Calculated properties

We ran LAK on r²SCAN geometries on an H atom (neighbours Ga at 1.57 Å (which has 3 O), In at 2.35 Å (5 O); nearest O at 2.48 and 2.73 Å) at an O vacancy holding two H (charge +2; as one H on metal and a hydroxyl; the missing O was bonded to 2 In and 1 Ga; nearest metals Ga at 1.8 Å, In at 2.4 Å, Zn at 2.9 Å, In at 3.0 Å and In at 3.7 Å) in melt-quenched amorphous InGaZnO$_{4}$ (quench rate 270 K/ps) (remark: such values missed their lab check, which had only other elements; a learned potential made the glass) and found that its ²H quadrupole coupling constant C_Q is 0.090 MHz and its quadrupolar asymmetry parameter η$_{Q}$ is 0.02.